Calculated properties

A-La2O3, Zr_La-Y_La complex, charge 0, spin 1/2, about Cs symmetry, nucleus: Zr with 5 O at 2.06 to 2.13 Å, part of the defect and with the most spin by HSE06 hybrid DFT (remark: this charge is never the stable one; the isotropic part is numerically unsure by about 3 MHz; the isotropic part lacks core polarization) -> ⁹¹Zr principal hyperfine coupling constant of smallest magnitude 6.84 MHz, intermediate-magnitude principal value of the ⁹¹Zr hyperfine tensor 7.21 MHz, largest-magnitude principal value of the ⁹¹Zr hyperfine tensor -14.3 MHz
ordered Hf0.5Zr0.5O2 in Pc, monoclinic, H_i-Y_Hf complex, polar orthorhombic phase, Hf and Zr in alternate (001) planes, charge +1, spin 1/2, about C1 symmetry, nucleus: Zr with 7 O at 2.06 to 2.24 Å, 2.16 Å from the atom with the most spin by HSE06 hybrid DFT (remark: the isotropic part is numerically unsure by about 3 MHz; the isotropic part lacks core polarization) -> ⁹¹Zr principal hyperfine coupling constant of smallest magnitude 11.2 MHz, intermediate-magnitude principal value of the ⁹¹Zr hyperfine tensor 12.6 MHz, largest-magnitude principal value of the ⁹¹Zr hyperfine tensor 13.5 MHz